Simulation summary

Compound, Symmetry, Case, Functional, Remark, Result
Mo interstitial in a-SrTiO3, -, "net charge +4, mean of the cells", r2SCAN meta-GGA, a learned potential made the glass, Bader net charge q_B of Mo at the initial site of the migration path 2.27 e; total magnetisation at the starting point of the migration path 2 Bohr magnetons; distance from Mo to its nearest atom at the start of migration 1.91 Å; strain energy of the glass in the initial state of migration 9.32 eV
amorphous In-Ga-O with In:Ga = 2:1, -, "Ga atom (bonded to 5 O; 3.36 Å from the defect) at an O vacancy holding one H (charge +1; as H on metal; the missing O was bonded to 2 In and 1 Ga; nearest metals Ga at 1.9 Å, In at 2.3 Å, In at 2.6 Å, In at 3.2 Å and In at 3.4 Å)", HSE06 on r2SCAN geometries, such values missed their lab check; a learned potential made the glass, C_Q(⁷¹Ga) -13.0 MHz
anatase-phase TiO2 (space group I41/amd) with 1.56% of the Ti atoms replaced by Ta (4.6×10²⁰ cm⁻³), -, "neutral dopants arranged periodically, cell fixed to the undoped r2SCAN cell", r2SCAN meta-GGA, not checked against measurements, average relative change in lattice parameter for an unconstrained cell 0.070 %; relative change in lattice parameter c on relaxing the cell -0.046 %; in-plane lattice strain (⊥ c) on relaxing the cell 0.129 %; (Δa/a)/N_dopant 1.54 Å3; calculated E_g(strained) − E_g(unstrained) for the dopant-induced lattice strain alone -0.010 eV
BN, F-43m, "O on N's site next to S on N's site, charge +1, spin 1/2, about Cs symmetry, nucleus: B with 3 N at 1.53 to 1.54 Å and 1 S at 1.79 Å, 2.95 Å from the atom with the most spin, mean of 2 alike", r2SCAN on HSE06 geometries, this charge is never the stable one, nuclear quadrupole coupling constant of ¹¹B 0.89 MHz; Voronoi spin population of the atom 0.019 electrons
molybdenum, "Im-3m, cubic", "complex of an interstitial H atom and a substitutional S_Mo defect, 108-site supercell, pair separation 3.76 Å, 1 common host neighbor, H coordinated by 4 Mo", r2SCAN meta-GGA, not checked against measurements, "E_bind (> 0 attractive, < 0 repulsive) 0.073 eV"
"unsupported ultrathin film of alpha-phase Al2O3 (corundum, R-3c) consisting of 8 cation layers parallel to (01-12)", -, "1 oxygen per 24 Å² of each face exchanged for 2 chlorine apiece, indices for lattice parameters 4.8, 4.8 and 13.0 Å", one-shot HSE06 on r2SCAN+rVV10 orbitals and geometries, not checked against measurements; the k-mesh can miss a band edge, mean IE of the two faces 8.71 eV; mean electron affinity of the two faces 2.67 eV; calculated band-gap energy (counting any surface states) 6.05 eV
Al at the Ru(0001)/N-terminated wurtzite AlN(000-1) coincidence interface, -, "ground-state solute site, one solute per 0.76 nm² of interface, lattice-matched at 4:3 surface cells with a 30° twist, AlN strained by 0.5% and 0.5%", r2SCAN meta-GGA, "an idealized interface, with no sites tried inside the AlN", minimum Al-Ru distance from the solute 2.50 Å; minimum Al-N distance from the solute 2.74 Å; distance from the Al solute to the nearest Al atom 3.17 Å; Bader partial charge of the Al impurity atom 2.05 e; Voronoi volume of the Al solute 13.7 Å3
cubic yttrium(III) oxide, "Ia-3, cubic", "Ni_Y center, charge 0, spin 1/2, on the Y site with 6 O at a mean 2.28 Å, about Ci symmetry, nucleus: Y with 6 O at 2.20 to 2.35 Å, 4.0 Å from the atom with the most spin, mean of 2 alike", HSE06 hybrid DFT, hardly checked against measurements for such a metal; the isotropic part lacks core polarization, ⁸⁹Y principal hyperfine coupling constant (smallest in magnitude) -0.64 MHz; yttrium-89 principal hyperfine coupling of intermediate magnitude -0.75 MHz; largest-magnitude principal value of the ⁸⁹Y hyperfine tensor -1.46 MHz
one Cl atom replacing one O atom in a-Ga2O3, -, site-averaged value, HSE06 hybrid DFT, a learned potential made the glass; not checked against measurements, (+1/−1) level's depth below the conduction band minimum 0.01 eV
amorphous In-Ga-Zn oxide (In:Ga:Zn = 3:1:1), -, "Ga atom (bonded to 4 O; 3.86 Å from the defect) at an O vacancy (charge +2; the missing O was bonded to 2 In and 1 Ga; nearest metals Ga at 2.1 Å, In at 2.2 Å, In at 2.3 Å, In at 3.2 Å and Zn at 3.3 Å)", r2SCAN meta-GGA, "not checked against measurements; a learned potential made the glass; includes a lasting rearrangement of the glass; without the cell's charged background, about 0.2 eV higher per unit of positive charge; with the core hole its sign may differ", "ΔE_B(Ga 1s, initial state) with respect to the pristine-film Ga average 0.09 eV; initial-state gallium 1s core-electron binding energy minus that of the same atom without the defect 0.12 eV"
amorphous Ga-Zn oxide (Ga:Zn = 2:1), -, "O atom (bonded to 2 Ga and 1 Zn; 2.33 Å from the defect) at an O vacancy (charge +2; the missing O was bonded to 3 Ga; nearest metals Ga at 1.7 Å, Ga at 1.9 Å, Ga at 2.5 Å, Ga at 3.3 Å and Zn at 3.3 Å)", r2SCAN meta-GGA, "not checked against measurements; a learned potential made the glass; includes a lasting rearrangement of the glass; without the cell's charged background, about 0.2 eV higher per unit of positive charge; with the core hole its sign may differ", "ΔE_B(O 1s, initial state) with respect to the pristine-film O average -0.16 eV; initial-state oxygen 1s core-electron binding energy minus that of the same atom without the defect 0.14 eV"
amorphous InGaZnO_x (In/Ga/Zn molar ratio 3/2/1), -, "In atom (with a share of the trapped electrons; neighbours O at 2.13, 2.21, 2.41 and 2.52 Å; nearest metal In at 2.87 Å; 5.37 Å from the defect) at interstitial H (charge -1; as a hydroxyl; nearest metals Ga at 2.3 Å, Zn at 2.6 Å, In at 2.7 Å, Ga at 2.7 Å and Ga at 3.0 Å)", r2SCAN meta-GGA, "such values missed their lab check, which had only other elements; a learned potential made the glass; it may ionize in a larger cell; metals trap two of the electrons, and in HSE06 such forms are almost never as stable as charge +1; the sign means little, as η is near 1", ¹¹⁵In quadrupolar coupling constant C_Q -231 MHz; quadrupolar asymmetry parameter η_Q 0.99